DFT results

orthorhombic BaSrZr₂O₆ (Cmmm) by r2SCAN shifted to the HSE06 gap => n (E ∥ a, λ = 589 nm) 2.05, refractive index nb at 589 nm 2.04, refractive index n in the crystallographic c direction at λ = 589 nm 2.05
triclinic C₂H₆PONSCl₂ (P1̄) by r2SCAN+rVV10 shifted to the HSE06 gap => n(589 nm) at 3° from the b axis 1.73, refractive index (589 nm, 35° from c) 1.80, refractive index at 589 nm in a direction 41° from the a axis 1.83
trigonal NaTlTeCl₆ (P3̄1c) by r2SCAN shifted to the HSE06 gap+SOC => real part of the refractive index at 589 nm with the electric field perpendicular to c 2.20, refractive index n in the crystallographic c direction at λ = 589 nm 2.22
TlNbB2O6 (Pna21) by r2SCAN shifted to the HSE06 gap => n (E ∥ a, λ = 589 nm) 2.00, refractive index nb at 589 nm 1.98, refractive index n in the crystallographic c direction at λ = 589 nm 1.97
orthorhombic antiperovskite Ba₃SiO by r2SCAN+rVV10 shifted to the HSE06 gap => n (E ∥ a, λ = 589 nm) 3.10, refractive index nb at 589 nm 3.14, refractive index n in the crystallographic c direction at λ = 589 nm 3.18
Li3Pm2DyS6 (C2/m) by r2SCAN shifted to the HSE06 gap => n(589 nm, E ⊥ ab) 2.39, n (E ∥ a, λ = 589 nm) 2.51, refractive index nb at 589 nm 2.51
monoclinic CsCeGeS₄ (P2₁/m) by r2SCAN+rVV10 shifted to the HSE06 gap => refractive index (589 nm, 32° from c) 2.04, refractive index nb at 589 nm 2.07, refractive index at 589 nm in a direction 13° from the a axis 2.11
triclinic FrCo(SO₄)₂ (P1̄) by r2SCAN+U shifted to the HSE06 gap => refractive index (589 nm, 53° from c) 1.76, n(589 nm) at 45° from the b axis 1.83, refractive index at 589 nm in a direction 37° from the a axis 2.08